Computed values

compound; symmetry; system; theory; remark; result; experiment
WV3Si2Ge2; Pm; +4.5% shear strain between [010] and [100]; rSCAN; -; density of states within about 0.2 eV of the Fermi level 0.573 states/eV per atom; -
Au2SrSnO4; P-3m1; +2.4% biaxial strain parallel to (10-10); LDA; -; "energy relative to the unstrained cell 8.744 meV/atom; mean in-plane stress, positive in tension 3.495 GPa"; -
cubic caesium calcium chloride; -; -1.5% biaxial strain parallel to (110); PET-MAD-S 1.6+D3(BJ) (machine-learned potential); -; volume 30.4 Å³/atom; -
Gd2Co3Ga9; Cmcm; -; PBE+U; -; "lattice constant a 12.79 Å; lattice constant b 7.426 Å; lattice constant c 9.492 Å"; -
ScGa2AlO6; R3; -; SevenNet-l3i5 (machine-learned potential); -; volume 10.2 Å³/atom; -
RbSnI3 (rubidium tin triiodide); Pm-3m; -; HSE06; -; computed band gap 0.68 eV; -
Sc2SeTe2; R-3m; -; rev-vdW-DF2; -; lowest optical phonon at the zone centre (negative if imaginary) 49.86 cm⁻¹; -
Mg2TiMnO6; P4/mmm; -; PET-OMat-S (machine-learned potential); not the ground state; volume 10.9 Å³/atom; -
Au4Al5In3; P-42m; -; PBE; -; volume 20.6 Å³/atom; -
Nb3WMo3; R3m; -; PET-OMAD-S (machine-learned potential); -; "elastic constant C44 22.54 GPa; Poisson's ratio (Hill average) 0.425; longitudinal speed of sound in a polycrystal 4.859 km/s; transverse speed of sound in a polycrystal 1.750 km/s; elastic Debye temperature 231.4 K"; -
ordered Ge1.5Si1.5N4; Pm; (001) biaxial strain, ε∥ = +1.5%, ε⊥ = 0; HSE06@PBE; -; computed smallest direct gap 4.663 eV; -
Pb2TiNbO6; P4/mmm; -; PET-OMAD-S (machine-learned potential); -; volume 12.7 Å³/atom; -
PtSSe; P-6m2; -; WC; -; density of states within about 0.2 eV of the Fermi level 0.574 states/eV per atom; -
MnFePdNi; Pmmm; -; PBE; -; "density 8.705 g/cm³; mean distance to the nearest neighbour 2.628 Å; lattice constant a 3.644 Å; lattice constant b 3.786 Å; lattice constant c 3.814 Å; mean distance from the Fe site to its 12 nearest neighbours 2.651 Å"; -
sphalerite (zinc(II) sulfide); -; +3% biaxial strain parallel to (001); PBEsol; -; "density 4.124 g/cm³; mean distance to the nearest neighbour 2.338 Å; shortest distance from S to its first shell of neighbours 2.338 Å; longest distance from S to its first shell of neighbours 2.338 Å; strain normal to the (001) plane -3.705 %"; unstrained ZnS (α, cubic, F-43m): density 4.09 g/cm³ (293 K)
Ni3TlTe3; P63/m; -; LDA; -; density of states within about 0.4 eV of the Fermi level 0.903 states/eV per atom; -
SbB5P6; Amm2; -; r²SCAN+rVV10; -; volume 17.4 Å³/atom; -
PdAl2; Fm-3m; -; r2SCAN; -; volume 17.1 Å³/atom; -
Al3As2Sb; P3m1; -; PBE0; -; computed band gap 2.09 eV; -
WTe2 (tungsten telluride); -; sheet, uniaxial ΔL/L0 = +1.6% along the in-plane direction orthogonal to a shortest lattice vector; Stillinger-Weber (force field); -; "energy relative to the unstrained cell 2.426 meV/atom; uniaxial stress, positive in tension 1.312 N/m"; -
Y3Ir2Ga2Sb2; C2/m; +1.5% [001] uniaxial strain; PBEsol; -; "density of states within about 0.2 eV of the Fermi level 0.459 states/eV per atom; energy relative to the unstrained cell 1.635 meV/atom; uniaxial stress, positive in tension 1.787 GPa"; -
TiSiC2; R3m; lattice parameters set to ZrSiC2 values; HSE06; -; computed band gap 1.83 eV; -
NaMgHBr2; Pmmm; -; PBEsol; -; energy of formation -1.15 eV/atom; -
CuSn3; P63/mmc; -; r2SCAN; -; density of states within about 0.2 eV of the Fermi level 0.554 states/eV per atom; -